DFT results

* perovskite compound SrHfO₃, (001) film at +1% biaxial strain, space group Pnma: DFT (PBEsol) (remark: not checked against measurements) strain energy referenced to the fully relaxed, stress-free cell 13.0 meV per formula unit, average in-plane stress σ_avg (> 0 for tension) 3.1 GPa
* HF-induced Si–N scission of Si(OSiH₃)₂(OH)-NHSiH₃ (SiON cluster model) in water, 3 further explicit waters, etchant at 1 mol/L, associative path: PBE0-D3(BJ)/SMD//B3LYP-D4 (remark: this method missed its lab check) free energy of the pre-reaction complex with respect to the isolated reactants at 25 °C 23.6 kJ/mol, free energy of TS1 (Si–F formation with H transfer) relative to the isolated reactants at 25 °C 56.9 kJ/mol, Gibbs free energy of the first intermediate (adduct) relative to the separated reactants at 25 °C 48.1 kJ/mol, ΔG(separated reactants → adduct Int2) at 25 °C 5.5 kJ/mol, G_rel of the 3rd TS (Si-N bond-breaking step, T = 25 °C, zero at isolated reactants) 9.6 kJ/mol, relative free energy of the product complex (PC) at 25 °C, with the sum of the isolated reactants set to zero -20.2 kJ/mol
* reaction Ti(NH2)CpCl3* → Ti(HCl)Cp(NH)Cl2* on N/Ti-terminated TiN(100): optB88-vdW//rev-vdW-DF2 (remark: the same calculation in rev-vdW-DF2 missed its lab check; no saddle, and the path may rise further; a reactant or product has no intact minimum) forward barrier on the proposed reaction coordinate, measured from the adsorbed reactant 2.39 eV
* monoclinic (P21/c) HfO2 with In on 3.12% of the cation sites and Nb on 3.12% of the cation sites, stress-free, one quasi-random Hf30InNbO64 cell: r2SCAN meta-GGA (remark: not checked against measurements) shortest cell edge in the pseudocubic setting 5.112 Å, intermediate pseudo-cubic cell parameter 5.180 Å, pseudocubic long-axis length 5.295 Å
* the 180° domain wall on (11-20) in wurtzite GaN, the armchair inversion boundary, at -4% biaxial strain across the polar axis: HSE06 on r2SCAN+rVV10 geometries (remark: not checked against measurements; small changes of the gap are unreliable) theoretical electronic band gap (of a single domain, on the supercell's k-mesh) 3.3 eV, theoretical electronic band gap (with the walls, on the supercell's k-mesh) 3.5 eV, ΔE_v (relative to single domain) -0.03 eV, CBO relative to a single domain 0.10 eV
* substrate-free ZrO₂ film 8 cation layers thick, cut parallel to the (1̄01) plane of the monoclinic P21/c crystal, with 1 × (O added as a peroxide) on each face per 35 Å² cell: r2SCAN+rVV10 (remark: not checked against measurements) E_surf (mean of both faces, relative to the crystal and free O2 at 0 K) 1.7 J/m^2, total energy referenced to the bulk monoclinic (P21/c) crystal and isolated O₂ molecules at T = 0 K 478.2 meV per cation, energy of the peroxide-bearing film minus that of the bare film and the O₂ consumed, per added O 0.173 eV, unsigned vacuum potential jump ΔV_vac between opposite faces 1.13 eV, change in ionization potential relative to the bare film (from the bulk VBM, averaged over both surfaces) 0.96 eV
* wurtzite AlN with Si on 6.25% of the cation sites and compensating vacancies on 2.08% of the cation sites, (0001) film at -3% biaxial strain, one quasi-random Al44Si3N48 cell: r2SCAN+rVV10 (remark: this method missed its lab check) basal-plane high-frequency permittivity ε_∞,11, 3 ∥ c 4.14, ε_zz^∞ (z ∥ c) 4.41
* reaction AsO₂I(g) → AsOI(g) + O(g): PBE0-D3(BJ)//ωB97X-D3(BJ) (remark: not checked against measurements) BDE(0 K) 2.92 eV
* GaP(110) surface without adsorbates, reaction Be (adatom) + Ga (top layer) → Be (top layer) + Ga (adatom) (an adatom's exchange into the top layer), 1.25 nm² cell: HSE06-D3(BJ)//r2SCAN+rVV10 (remark: not checked against measurements) E_a from an intermediate 0.71 eV, backward barrier from an intermediate 1.77 eV
* the fourth transition state in the aqueous oxidation of the Ge-Si bond of Ge(SiH3)(OH)2-SiH3 (a cluster model of SiGe) by H2O2 with F⁻, 3 further explicit waters, etchant at 1 mol/L, its parts already together, multistep oxidation; at this point: Ge-O forms, O-O breaks and 2 H transfers: ωB97M-V/SMD//B3LYP-D4 WBI of the Ge–Si bond to the leaving group 0.24, IAO charge on the central Ge atom 0.57 e, leaving-silicon IAO charge 0.89 e, Wiberg bond index (WBI) for the incipient Ge–O bond 0.19
* Ta-doped β-Ga₂O₃ (C2/m, 4.17% of Ga sites substituted, 1.6×10²¹ cm⁻³), periodic array of neutral dopants, site beside 6 O, at the undoped r2SCAN lattice, no spin-orbit coupling: LAK on r2SCAN geometries (remark: not checked against measurements; one dopant per cell can't show mixed charge states) free-electron count per dopant 1
* Hf adatom on the Al-terminated D0_22-Al₃Hf(101) surface, ideal cut, lowest-energy termination: RPBE (remark: the same calculation in r2SCAN missed its lab check on pure metals' adatoms; its lowest form is Hf on Al's site plus Al adatom; a lower path may exist) E_m⊥, migration barrier perpendicular to the [010] direction 1.30 eV, E_a of diffusion ⊥ [010], formation energy included, stoichiometric crystal at 300 °C 2.64 eV, E_TS − E(unreconstructed defect) for migration across [010] 0.81 eV
* initially clean Al(110) after adsorption of 1.1 I atoms per nm², 0.90 nm² cell: r2SCAN+rVV10 Bader charge state (average net charge) of newly added I attached to 2 Al -0.76 e, ⟨d(I–Al)⟩ for added I bonded to 2 Al 2.789 Å
* the aqueous oxidation of the Si-Si bond of SiH(SiH3)2-SiH3 (a cluster model of silicon) by HOCl, 3 further explicit waters, etchant at 1 mol/L, one-step oxidation: B3LYP-D4/C-PCM (remark: this method missed its lab check) Gibbs free energy rise ΔG (25 °C, between the two barrier-defining points of ωB97M-V) 97.2 kJ/mol
* C substituting for O in a stack of amorphous SiO₂ sandwiched between Ru(0001) electrodes, with 1.1 nm⁻² of excess O, 9.2 Å from the electrode's outer plane at interface 1, in the amorphous SiO2, at a site bonded to 2 Si, 10.5×10¹³ per cm²: LAK (remark: one site in one model) defect charge state with E_F aligned to the electrode Fermi level 0.00 e, Bader electron transfer from the defect to the electrode -0.03, Q_Bader(C) -1.62 e
* hydroxylated α-Al₂O₃(0001) (5.1 terminal OH/nm², 5.1 bridging OH/nm²), band of the bend of OH bonded to three Al (the higher in wavenumber of 2 such; 7 modes per cell), 1.4 nm² cell: DFT (PBEsol) (remark: not checked against measurements) infrared intensity I_⊥ (per cell, field perpendicular to the surface plane) 200 km/mol